Computed values

[AM05] tantalum niobium oxide (TaNbO₅) (No. 8): electron effective mass = 0.59 mₑ
[optB88-vdW] Mo₂W₂Se₅Te₃ (No. 156) (remark: doubtful: the gap is so narrow that the bands may be inverted): electron effective mass = 0.85 mₑ
[PBE] KNaSbNbO₆ (No. 216), +3% biaxial strain in the (110) plane (remark: doubtful): electron effective mass = 0.33 mₑ
[LDA] titanium dioxide (No. 181), -3% biaxial strain in the (0001) plane: electron effective mass = 1.12 mₑ; vs measured: unstrained TiO2 (anatase, I41/amd): electron mass 1 m_e (approximate)
[LDA] CaZn6O7 (Imm2): electron effective mass = 0.22 mₑ
[PBE+D3(BJ)] KSb₂NbO₆ (No. 99): electron effective mass = 0.56 mₑ
[PBE] CsMgF3 (Pm-3m), +3% uniaxial strain along [111]: electron effective mass = 0.44 mₑ
[GFN1-xTB (tight binding)] MoWS₃Se (No. 8) (remark: doubtful: it relaxed to a cell whose proportions differ from the given one's by over 8%): electron effective mass = 0.84 mₑ
[r2SCAN] PbMgSeTe (P3m1): electron effective mass = 0.39 mₑ
[PBEsol] lead hafnium titanium oxide (Pb₃HfTi₂O₉) (No. 164): electron effective mass = 0.66 mₑ
[PBEsol] Ga₆P₅As (No. 115), -1% uniaxial strain along [100]: electron effective mass = 0.37 mₑ
[rev-vdW-DF2] Ge4SSe2Te (Pm) (remark: doubtful: the k-points may have missed a band edge, or a crossing of bands): electron effective mass = 0.24 mₑ